According to HSE06, Sn on B's site beside Cl on N's site in free-standing monolayer h-BN (remark: such sites, shapes and spins missed their lab check) has a d_min(Sn–N) in charge state 0 of 2.05 Å, a Sn Bader charge, charge state 0 of 1.13 e, a d_min(Cl–B) in charge state 0 of 1.80 Å, a Cl Bader charge, charge state 0 of -0.74 e, a total magnetic moment (spin only) in charge state -1 of 0.0 Bohr magnetons and a d_min(Sn–N) in charge state -1 of 2.12 Å. At the r2SCAN level, a Sn substitutional on Ta in orthorhombic Ta3N5 (Wyckoff position 8f, coordinated by 6 N at 2.09 Å on average) shows a nearest-neighbour distance d_NN of Sn (neighbour: N), charge +3 of 2.02 Å, a displacement of Sn from the lattice site in charge state +3 of 0.51 Å, a nearest-neighbour distance d_NN of Sn (neighbour: N), charge -1 of 2.02 Å and a displacement of Sn from the lattice site in charge state -1 of 0.07 Å. According to DD-RSH-CAM, a Sn substitutional on Al in Al7BN8 (space group Cm) (chemically ordered alloy, 4b site, 4 N neighbors, mean bond length 1.90 Å) has a nearest-neighbour distance d_NN of Sn (neighbour: N), charge +1 of 1.99 Å, a displacement of Sn from the lattice site in charge state +1 of 0.03 Å, a nearest-neighbour distance d_NN of Sn (neighbour: N), charge 0 of 2.05 Å, a displacement of Sn from the lattice site in charge state 0 of 0.19 Å, a nearest-neighbour distance d_NN of Sn (neighbour: N), charge -1 of 2.10 Å and a displacement of Sn from the lattice site in charge state -1 of 0.30 Å.